Simulation summary

- Ta(110) (clean surface), surface Ta atom (bonded to 10 Ta, and to 2 F of the adsorbate; level with the adsorbate-free surface's top heavy atom) beside reacted WF6 (split into F4W (on Ta) and 2 × F (on Ta)), adsorbed at a surface density of 0.81 × 10¹⁴ per cm²: r²SCAN ΔSCF on r²SCAN+rVV10 geometries (remark: its lab check passed, but had no case like this; other products may be lower) Ta 4f7/2 core-level binding energy (CLBE, Fermi-level reference, aligned to one measured peak) 22.44 eV, ΔBE(Ta 4f7/2) vs. the substrate peak 0.87 eV, Ta 4f7/2 initial-state shift vs. the substrate line 0.99 eV, Ta 4f7/2 final-state shift vs. the substrate line -0.12 eV
- bare θ-TaN(0001), ending in Ta, surface Ta atom (bonded to 3 N, and to O of the adsorbate; level with the adsorbate-free surface's top heavy atom; one of 2 alike) beside reacted HCOOH (split into CH2O (on Ta) and O (on Ta)), adsorbed at a surface density of 1.12 × 10¹⁴ per cm²: RPBE ΔSCF on r²SCAN+rVV10 geometries (remark: its lab check passed, but had no case like this; the surface is metastable, as it has a lower form; its calibration, in a metal, may not carry over; other products may be lower) Ta 4f7/2 core-level binding energy (CLBE, Fermi-level reference, aligned to one measured peak) 22.92 eV